First-principles data

Compound	Symmetry	lab value	Method	Remark	Result
B2 O12 Pb6 W1	Cmcm	-	r2SCAN+rVV10 shifted to the HSE06 gap	-	long-wavelength refractive index 2.15; high-frequency dielectric constant 4.64; 589 nm refractive index 2.23; Δn(λ → ∞) 0.019; optical birefringence at 589 nm 0.021; Abbe number 20
C₈H₁₂CuN₁₈O₆	P-1	-	HSE06 hybrid DFT	-	theoretical minimum direct energy gap 4.08 eV
Au3 Y3 Zn8	C2/m	-	r2SCAN meta-GGA	-	spectral width of the hyperbolic regime 0.00 eV; average interband ε₂ between 800 and 2500 nm 48
Fe1 Hf6 In2	P-62m	-	r2SCAN meta-GGA	metallic, and in good metals electrons carry most of the heat	Pugh's ratio B/G 2.09; longitudinal sound velocity 3.93 km s⁻¹; S-wave velocity VS 2.12 km s⁻¹; Debye sound velocity vD 2.37 km s⁻¹; Debye temperature 256 K; minimum lattice contribution to the thermal conductivity 0.60 W/m-K
Cu1 Ga1 Mn1 Te4	P4₁22	-	r2SCAN+rVV10	-	magnetic moment 0.44 Bohr magnetons per atom
B2 Lu1 Rh3	P6/mmm	-	r2SCAN meta-GGA	-	Lu 5d electron count per atom (filled states) 2.0; barycentre of the filled part of the Lu 5d band referenced to the Fermi energy -3.09 eV; Lu 4f electron count per atom (filled states) 14; barycentre of the filled part of the Lu 4f band referenced to the Fermi energy -5.00 eV; Rh 4d electron count per atom (filled states) 8.2; barycentre of the filled part of the Rh 4d band referenced to the Fermi energy -3.38 eV
Cd2 Cs3 K1 Pb2	Pm	-	r2SCAN meta-GGA	-	me* 0.76 mₑ
Al1 Nb1 V1	Imma	-	r2SCAN meta-GGA	-	plasma frequency ωp 3.01 eV; r.m.s. Fermi speed 2.70 ×10⁵ m/s; ρλ 16.2 ×10⁻¹⁶ Ω m²; min. plasma freq. 2.60 eV; max. plasma freq. 3.40 eV; ρλ along the most favorable axis 12.9 ×10⁻¹⁶ Ω m²
CoIrSn4	P4/mmm	-	r2SCAN meta-GGA	-	interband contribution to ε2 at 3 eV 12; interband contribution to ε2 at 5 eV 14
C₉H₈BrIOSe	P2₁	-	r2SCAN+rVV10	-	ΔE(VB1–VB2) 0.10 eV
Br6 Na2 Np1 Tl1	R3	-	r2SCAN+rVV10 shifted to the HSE06 gap	-	direct absorption edge (α = 1 μm⁻¹) 4.83 eV; theoretical absorption onset relative to the band gap 1.05 eV; direct absorption edge (α = 10 μm⁻¹) 4.94 eV; optical absorption coefficient for vertical transitions at a wavelength of 589 nm 0.00 per μm; theoretical maximum power conversion efficiency of a 0.5 μm thick solar cell from direct absorption 0.1 %
Li2 Mg3 O6 Pb1	C2/m	-	r2SCAN meta-GGA	-	Li-site Vzz -0.055 ×10²¹ V/m²; Li quadrupolar asymmetry parameter ηQ 0.10; Li NQCC (absolute value) 0.054 MHz; highest NQR transition frequency for Li 0.027 MHz; Pb-site Vzz -8.28 ×10²¹ V/m²; Pb quadrupolar asymmetry parameter ηQ 0.60
Mn1 P4	C2/c	-	r2SCAN meta-GGA	-	distance between nearest phosphorus atoms 2.19 Å; Mn–P nearest-neighbor distance 2.23 Å
Gd3 In1 S6	Pnnm	-	r2SCAN meta-GGA	-	valence-band separation Ev1 − Ev2 within the VBM spin channel 0.00 eV
Cr1 O4 V1	Pmn2₁	Cr1 O4 V1 (Cmcm): ordered moment 2.1 μB (for Cr, 4.2 K)	HSE06 hybrid DFT	-	max. abs. magnetic moment per Cr atom (within atomic spheres) 2.40 Bohr magnetons; max. abs. magnetic moment per V atom (within atomic spheres) 0.16 Bohr magnetons
Fe1 Ni2 O6 Ta1	R3	-	r2SCAN+U	-	theoretical minimum direct energy gap 2.62 eV; theoretical band gap including spin-orbit coupling 2.58 eV